At the r2SCAN level, alpha-NaNH2 (Fddd) (remark: In frozen waves, with the same functional and other k-points, the mode nearest to the one at 20 cm⁻¹ lies at 4, so that frequency is doubtful) shows a Raman shift of the strongest line of 443 cm^-1, a % of total integrated Raman intensity in the dominant peak of 26, a Raman efficiency of the strongest peak of 280 ×10⁻⁹ per cm per sr, a Raman efficiency (total) of 1100 ×10⁻⁹ per cm per sr and an isotropic average of the electronic dielectric tensor of 2.40.